First-principles data

AlN, B dopant on an Al site next to a Li dopant on an Al site, charge 0, spin 1, about C1 symmetry, nucleus: N with 1 B at 1.61 Å, 2 Al at 1.96 to 1.98 Å and 1 Li at 2.33 Å, with the most spin | HSE06 hybrid DFT | ¹⁴N HFC principal value Aii (lowest in magnitude) -4.86 MHz | ¹⁴N principal hyperfine coupling constant (middle by magnitude) -5.25 MHz | ¹⁴N HFC tensor principal value of greatest magnitude 49.3 MHz | core contribution to A_iso(¹⁴N) -18.1 MHz